Crystal & Method & Shortest bond from adsorbate Mo to surface Mo [Å] & Shortest P–Mo bond length between adsorbate and surface [Å] & Shortest F–Mo bond length between adsorbate and surface [Å] & Longest molybdenum-phosphorus bond length in the adsorbate [Å] & Longest fluorine-phosphorus bond length in the adsorbate [Å] \\
\hline
Mo(PF$_{2}$)(PF$_{3}$)$_{3}$ adsorbed on the Mo (110) facet & rev-vdW-DF2 & 2.68 & 2.37 & 2.32 & 2.42 & 1.72 \\